Simulation summary

zinc-blende ZnS(110), with one H2S for each top Zn, a third of them split into SH and H, reaction S-H* + Si2Cl6 → S-Si(SiCl3)Cl2* + HCl (first ligand exchange; SiCl3 = trichlorosilyl), 1.22 nm² cell
functional: r2SCAN+rVV10
remark: this method missed its lab check on barriers; the reference surface relaxed to a lower form
forward reaction barrier from the adsorbed state: 0.70 eV
relative energy of the transition state (zero = separated reactants): 0.21 eV
energy barrier of the reverse surface reaction, from adsorbed products: 0.61 eV
overall energy barrier including desorption (largest rise from any state to a later one): 0.70 eV

an α-In2Se3-type monolayer of In2SeTe2 (Te-In-Se-In-Te from the bottom), in a form that is polar, but stacked as AbBaC, on the polar form's lattice
functional: DFT (r2SCAN)
remark: not checked against measurements
relative energy (polar phase set to zero): 12.78 meV per 5-atom cell

pristine Ir(111), ordered monolayer of the sulfonic acid C18H38O3S (R-SO3H → RSO3* + ½ H2, R = octadecyl), 5.24 molecules per nm², 1 per cell
functional: r2SCAN+rVV10 on rev-vdW-DF2 geometries
remark: not checked against measurements; a thicker slab probably binds a little more strongly
reaction energy per molecule relative to the uncoated surface and gas-phase molecules (negative = favorable): -2.44 eV

amorphous Al2O3 surface with an F coverage of 7.2 nm⁻², ligand transfer F* + Zn(CH3)2 → CH3* + ZnF(CH3), which hands CH3 to a top Al atom (originally bonded to 2 O and 2 F), 1.11 nm² cell
functional: rev-vdW-DF2//r2SCAN+rVV10
remark: not checked against measurements; one patch of a glass that a learned potential made; the surface is metastable, as it has a lower form
E(most strongly bound state found) − E(separated reactants): -0.90 eV
reaction energy from the most stable bound state found to the separated products: 1.56 eV

an O vacancy with added N near the interface of Al2O3 on As-terminated GaAs(001), 1.8 Å into the amorphous Al2O3 from interface 1, the upper As-terminated (001) face of GaAs against Al2O3
functional: hybrid DFT (HSE06)
remark: one site in one model; shallow levels aren't counted
q (E_VBM ≤ EF ≤ E_CBM, GaAs): -1 e

BAs (F-43m) with C on 6.25% of the As sites (2.3×10²¹ cm⁻³), periodic array of neutral dopants, at the undoped r2SCAN lattice, no spin-orbit coupling
functional: HSE06 on r2SCAN geometries
remark: this method missed its lab check
calculated shift in bandgap energy from the undoped to the doped crystal (host-like band edges): -0.070 eV

GaN (gallium nitride), defect pair of Fe replacing Ga and Zn replacing Ga (Fe(Ga)–Zn(Ga)), charge 0, spin 2, about C1 symmetry, nucleus: Ga with 4 N at 1.94 to 1.97 Å, 3.21 Å from the atom with the most spin
functional: PBEsol on HSE06 geometries
remark: the isotropic part lacks core polarization
isotropic hyperfine parameter a(⁶⁹Ga): 15.0 MHz
dipolar hyperfine coupling T(⁶⁹Ga) (A∥ = A_iso + 2T): 1.63 MHz

Ta5N6 (tantalum nitride) in P63/mcm, migration of the Co interstitial
functional: HSE06 on r2SCAN geometries
remark: not checked against measurements; a lower path may be missing; may be a little too low, as the path may rely on the cell's periodic images; a hybrid on so coarse a k-mesh is unreliable in a metal
migration barrier within the (001) plane: 3.61 eV

the reaction SiCl2OCH(CH3)2* → CH3CH(CH3)O* + SiCl2* on Si/Ti-terminated C54-TiSi2(131) (axes a < b < c)
functional: harmonic transition-state theory on rev-vdW-DF2
remark: this method missed its lab check on barriers; the saddle has no imaginary mode on a rigid slab; the barrier may be too low, as DFT didn't follow the whole path
log10 of the forward rate constant in s⁻¹ at 200 °C: 7.4
log10 of the forward rate constant in s⁻¹ at 300 °C: 8.4
log10 of the forward rate constant in s⁻¹ at 400 °C: 9.1
log10 kb (s⁻¹ per site, unit coverages) at 300 °C: 2.4

alpha-quartz SiO2 in P3221, defect pair of the O vacancy and the O vacancy (V(O)–V(O)), net spin 1 μB at charge +3 and 0 μB at charge +2, in a metastable form at charge +2
functional: DD-r2SCAN
remark: one charge is never the lowest (negative U); an unsure charge correction
ΔQ (+3/+2): 10.43 amu^½ Å
peak atomic displacement for the +3/+2 charge-state pair: 1.60 angstrom

Ge, defect pair of Bi at a substitutional site and S at a substitutional site (Bi(Ge)–S(Ge)), at the measured lattice, charge 0, spin 1/2, about Cs symmetry, nucleus: Ge with 4 Ge at 2.45 Å, 6.15 Å from the atom with the most spin, mean of 2 alike
functional: r2SCAN on HSE06 geometries
remark: this charge is never the stable one; sensitive to the k-mesh
site spin magnetisation (Voronoi-cell integration): 0.027 electrons

single Mg adatom on bare rutile TiO2(110), unreacted with the surface
functional: rev-vdW-DF2
remark: the same calculation in r2SCAN+rVV10 missed its lab check; depends on the slab's thickness
energy required to remove the adatom from the surface to vacuum as a free atom: 2.17 eV

NbC (niobium carbide) in Fm-3m, vacancy-mediated Pd diffusion, on C's site, paired with a vacancy of C
functional: RPBE on r2SCAN geometries
remark: the same calculation in r2SCAN missed its lab check; the ideal crystal is unstable in this method
activation energy of diffusion at a fixed vacancy concentration: 2.80 eV

O-deficient orthorhombic Pca2_1 ZrO2 with uncompensated vacancies on 3.12% of the O sites, (111) film at -2% biaxial strain, Zr32O62 cell, uniform polarization reversal through the tetragonal structure
functional: DFT (LDA)
remark: the same calculation in r2SCAN+rVV10 missed its lab check; real films switch at far lower fields
ideal coercive field from the steepest point of the switching energy profile, forward: 10.1 MV/cm
intrinsic coercive field for backward switching, from the steepest slope of the energy path: 10.6 MV/cm

6.0 nm⁻² HCl adsorbed on β-Si3N4(10-10) with 4.5 nm⁻² NH2 and 4.5 nm⁻² NH, 1.32 nm² cell
functional: r2SCAN+rVV10
no. of broken back bonds (whole cell): 0

a 5-atom Au cluster on monolayer MoTe2, unreacted with the surface
functional: rev-vdW-DF2
remark: the same calculation in r2SCAN+rVV10 missed its lab check; the program warned about an electronic state; the flat form isn't level
energy difference between heaped or upright and flat-lying structures (former minus latter): 0.05 eV

non-crystalline In-Ga oxide of metal composition In:Ga = 1:5, H atom (neighbours Ga at 1.63 Å (which has 3 O), In at 2.36 Å (5 O); nearest O at 2.60 and 2.65 Å) at an O vacancy holding one H (charge 0; as H on metal; the missing O was bonded to 1 In and 2 Ga; nearest metals Ga at 1.8 Å, Ga at 2.2 Å, In at 2.2 Å, Ga at 2.9 Å and Ga at 3.3 Å)
functional: LAK on r2SCAN geometries
remark: a learned potential made the glass; it may ionize in a larger cell; this form is never the stable one in HSE06
local s spin magnetization inside the PAW sphere: 0.001 electrons

amine-functionalized monoclinic HfO2(001) bearing 3.8 bridging NH2 and 3.8 bridging OH groups per square nanometer, surface Hf atom (bonded to 5 O and N, and to Cl of the adsorbate; 1.2 Å below the adsorbate-free surface's top heavy atom) beside intact adsorbed MoO2Cl2, coverage 0.95 per nm²
functional: r2SCAN+rVV10
remark: the surface is metastable, as it has a lower form
shortest Hf-O bond distance: 2.06 angstrom
distance from Hf to its farthest bonded O neighbor: 2.24 angstrom
d(Hf–N): 2.21 angstrom
Hf–Cl bond length to the adsorbate: 2.72 angstrom

MgZnO2 (magnesium zinc oxide) in Pmc21, Ag replacing Mg (Ag(Mg)), an ordered alloy
functional: hybrid DFT (HSE06)
Ag–O nearest-neighbour bond length for charge +1: 2.09 angstrom
displacement of Ag from the lattice site in charge state +1: 0.15 angstrom
Ag–O nearest-neighbour bond length for charge 0: 2.08 angstrom
displacement of Ag from the lattice site in charge state 0: 0.27 angstrom
Ag–O nearest-neighbour bond length for charge -1: 2.28 angstrom
displacement of Ag from the lattice site in charge state -1: 0.19 angstrom

O vacancy with added H near the interface of monoclinic HfO2(001) on amorphous SiO2, 5.9 Å into the monoclinic HfO2 from interface 1
functional: DFT (r2SCAN)
remark: one site in one model; shallow levels aren't counted; the passivant doesn't stay bonded at the defect; includes a wider rearrangement of the stack; its depth differs with its charge
stable charge state with the Fermi level at the VBM of monoclinic HfO2: 3 e
lowest-formation-energy charge state for EF at the conduction band edge of m-HfO2: -1 e

gas-phase proton-transfer reaction WO(CH3O)F3 + CH3OH → WO(CH3O)2F2 + HF
functional: transition-state theory with Eckart tunneling on r2SCAN-D4//ωB97X-D3(BJ)
remark: the same calculation in ωB97M-V missed its lab check on rates; overstated, as the saddle lies below the reactants
log₁₀ of the second-order rate constant (cm³ molecule⁻¹ s⁻¹) in the infinite-pressure limit at 100 °C: -13.5
log₁₀ of the second-order rate constant (cm³ molecule⁻¹ s⁻¹) in the infinite-pressure limit at 200 °C: -13.8
log₁₀ of the second-order rate constant (cm³ molecule⁻¹ s⁻¹) in the infinite-pressure limit at 300 °C: -14.0
log₁₀ of the second-order rate constant (cm³ molecule⁻¹ s⁻¹) in the infinite-pressure limit at 400 °C: -14.1

O vacancy near the interface of SiO2 deposited on the polar faces of Al0.25Ga0.75N, 2.7 Å into the amorphous SiO2 from interface 2, the N face, (000-1), of Al0.25Ga0.75N against SiO2, at a site bonded to 2 Si
functional: DFT (r2SCAN)
remark: one site in one model; includes a wider rearrangement of the stack; not converged with the cell's size; the same calculation in HSE06 missed its lab check
U_eff (q = +1): -1.70 eV

non-crystalline In-Ga oxide of metal composition In:Ga = 2:1, In atom (bonded to 6 O; 3.65 Å from the defect) at an O vacancy holding one H (charge +1; as H on metal; the missing O was bonded to 2 In and 2 Ga; nearest metals Ga at 1.8 Å, Ga at 2.6 Å, In at 2.7 Å, Ga at 3.5 Å and Ga at 3.5 Å)
functional: DFT (r2SCAN)
remark: not checked against measurements; a learned potential made the glass; includes a lasting rearrangement of the glass; without the cell's charged background, about 0.2 eV higher per unit of positive charge; with the core hole its sign may differ
initial-state indium 1s core-electron binding energy minus its mean value in the film without defects: -0.38 eV
initial-state contribution to the In 1s binding energy shift, referenced to the same atom with no defect present: -0.15 eV

sinoite (Si2N2O), defect pair of a N-on-O antisite and an O-on-N antisite (N(O)–O(N)), in its lowest form at each charge
functional: DFT (r2SCAN)
remark: not checked against measurements
P_min (q = 0), lowest principal value of the elastic dipole tensor Pij (P > 0 for expansion): -2.9 eV
intermediate principal elastic dipole component, charge 0 (sign convention: positive = expansive): -2.5 eV
largest principal value of the elastic dipole tensor in charge state 0 (positive for lattice expansion): 6.0 eV

slab model of the monoclinic ZrO2 (001) surface (P21/c, free-standing, 6 cation layers), 2×1 cell, bare, doped with 2 Y for Zr and 1 O vacancy per 54 Å² cell, dopants in the middle layers
functional: r2SCAN+rVV10
remark: not checked against measurements; the doped film is only metastable
dissolution energy of bixbyite Y2O3 with displaced host cations forming monoclinic ZrO2: 0.470 eV per Y
size of the change in the vacuum-level discontinuity caused by doping: 0.06 eV

CoSi2 (cobalt silicide) in Fm-3m, O bound to the Co vacancy, O next to 2 Si, including the vacancy's formation, O taken from H2O with release of H2, removed Co referred to the pure element
functional: RPBE on rescaled r2SCAN geometries
remark: not checked against measurements
solution energy without ZPE correction: 2.71 eV
solution energy including r2SCAN zero-point energy: 2.49 eV

Hf in P63/mmc, vacancy-mediated Ti diffusion, on Hf's site, paired with a vacancy of Hf
functional: optB86b-vdW on r2SCAN geometries
remark: not checked against measurements
activation energy for migration in three dimensions: 0.99 eV
maximum saddle-point energy of the dopant-moving jumps, with the lowest dopant–vacancy pair as zero: 0.99 eV
solute–vacancy binding enthalpy at 0 K (positive when the pair is bound): 0.01 eV

the reaction SiH2I2* → SiH2I* + I* on Co/Si-terminated CoSi(100) precovered with 1.9 (Cp) per nm², 1.56 nm² cell
functional: optB88-vdW//rev-vdW-DF2
remark: not checked against measurements; it may split as it lands
ΔrE for separately adsorbed species: -0.38 eV

amorphous multicomponent oxide with In, Ga and Zn cations in a mole ratio of 3:2:1, Ga atom (bonded to 4 O; 2.79 Å from the defect) at interstitial H (charge -1; as a hydroxyl; nearest metals Ga at 2.4 Å, In at 2.7 Å, Ga at 2.8 Å, Ga at 3.0 Å and Ga at 3.0 Å)
functional: DFT (r2SCAN)
remark: not checked against measurements; a learned potential made the glass; metals trap two of the electrons, and in HSE06 such forms are almost never as stable as charge +1; without the cell's charged background, about 0.2 eV higher per unit of positive charge; with the core hole its sign may differ
initial-state gallium 1s core-electron binding energy minus its mean value in the film without defects: 0.27 eV
initial-state contribution to the Ga 1s binding energy shift, referenced to the same atom with no defect present: 0.14 eV

Sc2O3 with an amorphous structure, one H2 molecule, at one cell's bottleneck, in a ring of 4 Sc and 4 O atoms, centred 1.4 Å from the nearest atom of the undisturbed glass, closest contact H to O 1.59 Å
functional: transition-state theory on r2SCAN+rVV10
remark: not checked against measurements; a learned potential made the glass; bonds of the glass change; for the intact gas, which may also react with the glass; a lower path may be missing; uncertain by an order of magnitude or more; a real film may be far more permeable
base-10 logarithm of the gas permeability of that cell in mol/(m·s·Pa) at 25 °C in the dilute limit: -50.4
base-10 logarithm of the gas permeability of that cell in mol/(m·s·Pa) at 200 °C in the dilute limit: -36.9
base-10 logarithm of the gas permeability of that cell in mol/(m·s·Pa) at 400 °C in the dilute limit: -30.1

Si0.5Ge0.5(100) surface with OH bound to the Si atom and H to the Ge atom of each dimer, on alternating sides of the row, reacted Sn(NMe2)4 (turned into C8H26N4Sn (with H2 from the slab, on Ge)), coverage 0.82 per nm²
functional: r2SCAN on r2SCAN+rVV10 geometries
remark: one random arrangement of the alloy; other products may be lower
adsorbate-induced vacuum level shift relative to the adsorbate-free surface: -0.83 eV

pristine TiN(100), Si atom (bonded to 2 H, and to N of the surface) of intact adsorbed SiH2, coverage 0.86 per nm²
functional: r2SCAN ΔSCF on r2SCAN+rVV10 geometries
remark: not checked against measurements
work-function-corrected Si 2p3/2 binding energy shift vs. Si with 2 bonded H neighbours in SiH2 vapour (Φ of the adsorbate-free surface added): -5.06 eV
initial-state Si 2p3/2 binding energy shift (vs. Si bound to 2 H in gaseous SiH2, work function of the adsorbate-free surface added): -1.18 eV
final-state (FS) term of the Si 2p3/2 CLS (ref. Si bound to 2 H in SiH2 gas, adsorbate-free surface WF added): -3.88 eV